Calculated properties

formula & theory & remark & energy of the interstitial N above the most stable state of N there [eV] \\
\hline
N diffusion along the (11-21)[1-100] symmetric tilt grain boundary in hcp Ti & RPBE & the same calculation in r2SCAN missed its lab check & 0.00 \\